Calculated properties

silver bismuth telluride Ag$_3$BiTe$_4$ [Pmn2$_1$] by MS-B86bl → theoretical band gap 0.0 eV
magnesium lead tin sulfide Mg$_2$Pb$_2$SnS$_5$ [R3m], (11$\bar{2}$0)-oriented surface, d$_{slab}$ = 5.9 Å by vdW-DF2 → theoretical band gap 0.8 eV
Ba2Sn3O8 [C2/m], (110) surface, 17.1 Å film by hybrid DFT (HSE06) → theoretical band gap 3.6 eV
intermetallic TiCuAl (11$\bar{2}$0) [P$\bar{6}$m2], d$_{slab}$ = 6.3 Å by DFT (PBEsol) → theoretical band gap 0.0 eV
CaBiSe2F [P4/nmm] by HSE06+D3(BJ) → theoretical band gap 1.1 eV
intermetallic Pt$_2$Pd$_3$Cu (110) [P4/mmm], d$_{slab}$ = 7.8 Å by hybrid DFT (HSE06) → theoretical band gap 0.0 eV
Na5Cl4Br [C2/m], (110) surface, 11.4 Å film by HISS → theoretical band gap 6.2 eV
AgAlS2 [Fdd2] by hybrid DFT (HSE06) → theoretical band gap 3.2 eV [experimental value: AgAlS2 (chalcopyrite, I-42d): band gap 3.13 eV]
Ti$_3$Ni$_3$GeSi$_2$ (10$\bar{1}$0) [P$\bar{6}$2m], d$_{slab}$ = 10.5 Å by hybrid DFT (HSE06) → theoretical band gap 0.0 eV
lanthanum cobalt antimonide LaCoSb$_2$ [P4/nmm], (100)-oriented surface, d$_{slab}$ = 10.9 Å by hybrid DFT (HSE06) → theoretical band gap 0.0 eV
L12 Ag$_3$In (111), d$_{slab}$ = 7.2 Å by sX-LDA → theoretical band gap 0.0 eV
hafnium zirconium bismuth antimonide HfZrBiSb [P$\bar{3}$m1] by hybrid DFT (HSE06) → theoretical band gap 0.0 eV